Simulation summary

Compound  Space group  Method  Result
CuNbO3F  P-1  r²SCAN  DOS effective mass md* of the conduction band 10 m₀; effective conduction band density of states (300 K) 8.4e+20 cm⁻³; energy offset of the next same-spin conduction band 0.01 eV; hole eff. mass 13 m₀; mh* (DOS) 11 m₀; Nv at room temperature 9.3e+20 cm⁻³
C5H16NO5P  P-1  r²SCAN+rVV10  DOS effective mass md* of the conduction band 0.91 m₀; effective conduction band density of states (300 K) 2.2e+19 cm⁻³; energy difference between the first and second conduction bands 0.48 eV; hole eff. mass 22 m₀; mh* (DOS) 16 m₀; Nv at room temperature 1.6e+21 cm⁻³
BaCo(CO3)F2  P63  r²SCAN+U  DOS effective mass md* of the conduction band 15 m₀; effective conduction band density of states (300 K) 1.4e+21 cm⁻³; energy offset of the next same-spin conduction band 0.00 eV; hole eff. mass 18 m₀; mh* (DOS) 18 m₀; Nv at room temperature 1.9e+21 cm⁻³
PuZnKS3  Cmcm  r²SCAN+rVV10  DOS effective mass md* of the conduction band 4.7 m₀; effective conduction band density of states (300 K) 2.6e+20 cm⁻³; energy offset of the next same-spin conduction band 0.10 eV; separation between Ec↑ and Ec↓ 1.14 eV; hole eff. mass 1.6 m₀; mh* (DOS) 2.1 m₀
NpNa3F7  Cm  r²SCAN  DOS effective mass md* of the conduction band 42 m₀; effective conduction band density of states (300 K) 6.8e+21 cm⁻³; energy offset of the next same-spin conduction band 0.00 eV; separation between Ec↑ and Ec↓ 0.54 eV; mh* (DOS) 26 m₀; Nv at room temperature 3.3e+21 cm⁻³
RhAl2La3O9  P-3m1  r²SCAN  DOS effective mass md* of the conduction band 3.1 m₀; effective conduction band density of states (300 K) 1.4e+20 cm⁻³; energy difference between the first and second conduction bands 0.00 eV; hole eff. mass 3.1 m₀; mh* (DOS) 12 m₀; Nv at room temperature 9.9e+20 cm⁻³
Fr2KScBr6  Fm-3m  r²SCAN+rVV10  DOS effective mass md* of the conduction band 8.2 m₀; effective conduction band density of states (300 K) 5.8e+20 cm⁻³; energy difference between the first and second conduction bands 0.00 eV; hole eff. mass 2.3 m₀; mh* (DOS) 8.3 m₀; Nv at room temperature 6e+20 cm⁻³
Fe3Ba4O10  Cmce  r²SCAN+U  DOS effective mass md* of the conduction band 10 m₀; effective conduction band density of states (300 K) 7.9e+20 cm⁻³; energy offset of the next same-spin conduction band 0.00 eV; separation between Ec↑ and Ec↓ 0.62 eV; hole eff. mass 7.7 m₀; mh* (DOS) 8.6 m₀
CaSb4Te7  P-3m1  r²SCAN+rVV10  DOS effective mass md* of the conduction band 0.41 m₀; effective conduction band density of states (300 K) 6.6e+18 cm⁻³; energy difference between the first and second conduction bands 0.05 eV; hole eff. mass 0.22 m₀; mh* (DOS) 0.20 m₀; Nv at room temperature 2.3e+18 cm⁻³
ScZnCsTe2Se  Cmcm  r²SCAN+rVV10  DOS effective mass md* of the conduction band 1.2 m₀; effective conduction band density of states (300 K) 3.5e+19 cm⁻³; energy difference between the first and second conduction bands 0.07 eV; hole eff. mass 0.43 m₀; mh* (DOS) 0.92 m₀; Nv at room temperature 2.2e+19 cm⁻³
C11H19NO6  P-1  r²SCAN+rVV10  DOS effective mass md* of the conduction band 14 m₀; effective conduction band density of states (300 K) 1.3e+21 cm⁻³; energy difference between the first and second conduction bands 0.08 eV; hole eff. mass 6.7 m₀; mh* (DOS) 14 m₀; Nv at room temperature 1.3e+21 cm⁻³
LiFeMoO4Cl  P21/m  r²SCAN+U  DOS effective mass md* of the conduction band 7.0 m₀; effective conduction band density of states (300 K) 4.6e+20 cm⁻³; energy offset of the next same-spin conduction band 0.00 eV; hole eff. mass 9.8 m₀; mh* (DOS) 11 m₀; Nv at room temperature 9.2e+20 cm⁻³
Rb2Bi(IO3)5  Aem2  r²SCAN  DOS effective mass md* of the conduction band 3.0 m₀; effective conduction band density of states (300 K) 1.3e+20 cm⁻³; energy difference between the first and second conduction bands 0.01 eV; hole eff. mass 3.1 m₀; mh* (DOS) 2.7 m₀; Nv at room temperature 1.1e+20 cm⁻³
C12H13N3  P-1  r²SCAN+rVV10  DOS effective mass md* of the conduction band 3.3 m₀; effective conduction band density of states (300 K) 1.5e+20 cm⁻³; energy difference between the first and second conduction bands 0.34 eV; hole eff. mass 6.9 m₀; mh* (DOS) 8.0 m₀; Nv at room temperature 5.7e+20 cm⁻³
Nb(AsF6)F4  P-1  r²SCAN+rVV10  DOS effective mass md* of the conduction band 12 m₀; effective conduction band density of states (300 K) 1.1e+21 cm⁻³; energy difference between the first and second conduction bands 0.01 eV; mh* (DOS) 29 m₀; Nv at room temperature 3.9e+21 cm⁻³; splitting of the top two valence bands 0.00 eV
Ni3Fr2S4  Fmmm  r²SCAN+rVV10  DOS effective mass md* of the conduction band 3.7 m₀; effective conduction band density of states (300 K) 1.8e+20 cm⁻³; energy difference between the first and second conduction bands 0.22 eV; hole eff. mass 3.4 m₀; mh* (DOS) 7.3 m₀; Nv at room temperature 5e+20 cm⁻³
TiP4O12  C2/c  r²SCAN  DOS effective mass md* of the conduction band 6.6 m₀; effective conduction band density of states (300 K) 4.3e+20 cm⁻³; energy difference between the first and second conduction bands 0.06 eV; hole eff. mass 7.6 m₀; mh* (DOS) 11 m₀; Nv at room temperature 9.4e+20 cm⁻³
Cd3Na4Se5  Pnma  r²SCAN+rVV10  DOS effective mass md* of the conduction band 0.17 m₀; effective conduction band density of states (300 K) 1.8e+18 cm⁻³; energy difference between the first and second conduction bands 0.79 eV; hole eff. mass 1.3 m₀; mh* (DOS) 2.8 m₀; Nv at room temperature 1.2e+20 cm⁻³
NH4FeCl4  I41/a  r²SCAN+U+rVV10  DOS effective mass md* of the conduction band 18 m₀; effective conduction band density of states (300 K) 2e+21 cm⁻³; energy offset of the next same-spin conduction band 0.00 eV; hole eff. mass 7.4 m₀; mh* (DOS) 5.8 m₀; Nv at room temperature 3.5e+20 cm⁻³
SnErKI6  P312  r²SCAN+rVV10  DOS effective mass md* of the conduction band 3.8 m₀; effective conduction band density of states (300 K) 1.9e+20 cm⁻³; energy difference between the first and second conduction bands 0.09 eV; hole eff. mass 3.3 m₀; mh* (DOS) 8.0 m₀; Nv at room temperature 5.7e+20 cm⁻³
CeOSe  P4/nmm  r²SCAN  DOS effective mass md* of the conduction band 16 m₀; effective conduction band density of states (300 K) 1.6e+21 cm⁻³; energy difference between the first and second conduction bands 0.00 eV; hole eff. mass 0.38 m₀; mh* (DOS) 0.57 m₀; Nv at room temperature 1.1e+19 cm⁻³
Co3(BO3)2  P21212  r²SCAN+U  DOS effective mass md* of the conduction band 21 m₀; effective conduction band density of states (300 K) 2.4e+21 cm⁻³; energy offset of the next same-spin conduction band 0.00 eV; hole eff. mass 21 m₀; mh* (DOS) 20 m₀; Nv at room temperature 2.2e+21 cm⁻³
Sn2ZnSe4  C2  r²SCAN+rVV10  DOS effective mass md* of the conduction band 0.27 m₀; effective conduction band density of states (300 K) 3.4e+18 cm⁻³; energy difference between the first and second conduction bands 1.61 eV; hole eff. mass 0.31 m₀; mh* (DOS) 0.53 m₀; Nv at room temperature 9.7e+18 cm⁻³
HgBa2S5  Pnma  r²SCAN+rVV10  DOS effective mass md* of the conduction band 1.8 m₀; effective conduction band density of states (300 K) 5.9e+19 cm⁻³; energy difference between the first and second conduction bands 0.00 eV; hole eff. mass 3.7 m₀; mh* (DOS) 4.7 m₀; Nv at room temperature 2.6e+20 cm⁻³
YLaSe3  Pmmn  r²SCAN+rVV10  DOS effective mass md* of the conduction band 0.44 m₀; effective conduction band density of states (300 K) 7.3e+18 cm⁻³; energy difference between the first and second conduction bands 0.74 eV; hole eff. mass 0.55 m₀; mh* (DOS) 2.2 m₀; Nv at room temperature 8.2e+19 cm⁻³
Sr2PbUS6  R3  r²SCAN+rVV10  DOS effective mass md* of the conduction band 37 m₀; effective conduction band density of states (300 K) 5.7e+21 cm⁻³; energy difference between the first and second conduction bands 0.26 eV; hole eff. mass 1.0 m₀; mh* (DOS) 0.97 m₀; Nv at room temperature 2.4e+19 cm⁻³
Sc2YRb3Te6  C2/m  r²SCAN+rVV10  DOS effective mass md* of the conduction band 1.7 m₀; effective conduction band density of states (300 K) 5.6e+19 cm⁻³; energy difference between the first and second conduction bands 0.14 eV; hole eff. mass 0.48 m₀; mh* (DOS) 0.97 m₀; Nv at room temperature 2.4e+19 cm⁻³
Li2GeSeS2  Cmc21  r²SCAN  DOS effective mass md* of the conduction band 1.9 m₀; effective conduction band density of states (300 K) 6.6e+19 cm⁻³; energy difference between the first and second conduction bands 0.16 eV; hole eff. mass 0.85 m₀; mh* (DOS) 1.3 m₀; Nv at room temperature 3.8e+19 cm⁻³
Na3(SeO4)F  P-43m  r²SCAN  DOS effective mass md* of the conduction band 0.57 m₀; effective conduction band density of states (300 K) 1.1e+19 cm⁻³; energy difference between the first and second conduction bands 3.44 eV; hole eff. mass 14 m₀; mh* (DOS) 37 m₀; Nv at room temperature 5.7e+21 cm⁻³
TlHF3  C2/c  r²SCAN  DOS effective mass md* of the conduction band 3.7 m₀; effective conduction band density of states (300 K) 1.8e+20 cm⁻³; energy difference between the first and second conduction bands 1.25 eV; hole eff. mass 1.6 m₀; mh* (DOS) 1.9 m₀; Nv at room temperature 6.6e+19 cm⁻³
CsSbSiS4  P21/m  r²SCAN+rVV10  DOS effective mass md* of the conduction band 0.90 m₀; effective conduction band density of states (300 K) 2.1e+19 cm⁻³; energy difference between the first and second conduction bands 0.43 eV; hole eff. mass 2.2 m₀; mh* (DOS) 3.4 m₀; Nv at room temperature 1.5e+20 cm⁻³
CdH2SeBr2  Cmc21  r²SCAN+rVV10  DOS effective mass md* of the conduction band 0.34 m₀; effective conduction band density of states (300 K) 5e+18 cm⁻³; energy difference between the first and second conduction bands 0.71 eV; hole eff. mass 1.9 m₀; mh* (DOS) 3.6 m₀; Nv at room temperature 1.7e+20 cm⁻³